Computed values

## InP, In-site Au (AuIn), charge-neutral, N↑ − N↓ = 2
DFT (PBEsol) results
remark: from a small supercell, whose images affect the defect strongly
Au–P interatomic distance (4 closest P neighbours): 2.42 Å